* gas-phase oxidative addition Ru(Me-amd)2(CO) + CH3OH → RuH(Me-amd)2(CH3O)(CO), Me-amd: N,N'-dimethylacetamidinate: ωB97X-D3(BJ) (remark: the path may end in a higher isomer of the product) d(O–H) of the broken bond in the product 3.33 Å, Mayer's bond order for the ruptured oxygen-hydrogen bond in the reaction product 0.00, newly formed Ru–O bond distance in the product 2.01 Å, Mayer bond index for the Ru-O bond formed in the product 0.69, newly formed Ru–H bond distance in the product 1.56 Å, Mayer bond index for the Ru-H bond formed in the product 0.75